With HSE06+D3(BJ), we obtain for In2GaSe3 (#12) a calculated max. energy gap near E_F of 1.723 eV and a calculated energy separation between the highest filled and lowest empty states of 1.723 eV. With HSE06+D3, we obtain for an ultrathin sheet of Y2GeCl2 (#164) (2-layer-thick film) a calculated energy band gap of 0.53 eV.